Calculated properties

r2SCAN+U+rVV10 gives CoMn2O6 (space group C2/m) (at 300 K) an ω at 50% κ<sub>ph</sub> accumulation (100 nm grains) of 180 cm-1 and an ω at 90% κ<sub>ph</sub> accumulation (100 nm grains) of 330 cm-1.

DFT (r2SCAN) gives orthorhombic Y<sub>3</sub>O<sub>4</sub>Cl (space group Cmcm) (at 300 K) an ω at 50% κ<sub>ph</sub> accumulation (100 nm grains) of 127 cm-1 and an ω at 90% κ<sub>ph</sub> accumulation (100 nm grains) of 377 cm-1.

DFT (r2SCAN) predicts that monoclinic Ca<sub>2</sub>TeO<sub>5</sub> (space group C2/c) (at 600 K) has an ω at 50% κ<sub>ph</sub> accumulation (100 nm grains) of 80 cm-1 and an ω at 90% κ<sub>ph</sub> accumulation (100 nm grains) of 378 cm-1.

DFT (r2SCAN) predicts that tetragonal AlGaMgO<sub>4</sub> (space group P4<sub>1</sub>22) (at 600 K) has an ω at 50% κ<sub>ph</sub> accumulation (100 nm grains) of 131 cm-1 and an ω at 90% κ<sub>ph</sub> accumulation (100 nm grains) of 308 cm-1.

DFT (r2SCAN) predicts that tetragonal Bi<sub>2</sub>TbO<sub>4</sub>I (space group P4/mmm) (at 300 K) has an ω at 50% κ<sub>ph</sub> accumulation (100 nm grains) of 73 cm-1 and an ω at 90% κ<sub>ph</sub> accumulation (100 nm grains) of 303 cm-1.

DFT (r2SCAN) gives rhombohedral SnAg<sub>4</sub>P<sub>10</sub> (space group R3m) (at 300 K) an ω at 50% κ<sub>ph</sub> accumulation (100 nm grains) of 46 cm-1 and an ω at 90% κ<sub>ph</sub> accumulation (100 nm grains) of 144 cm-1.

DFT (r2SCAN) predicts that Dy2S3 (space group Pnma) (at 600 K) has an ω at 50% κ<sub>ph</sub> accumulation (100 nm grains) of 61 cm-1 and an ω at 90% κ<sub>ph</sub> accumulation (100 nm grains) of 129 cm-1.

r2SCAN+rVV10 gives trigonal AlGeTe<sub>3</sub> (space group P-31m) (at 300 K) an ω at 50% κ<sub>ph</sub> accumulation (100 nm grains) of 43 cm-1 and an ω at 90% κ<sub>ph</sub> accumulation (100 nm grains) of 81 cm-1.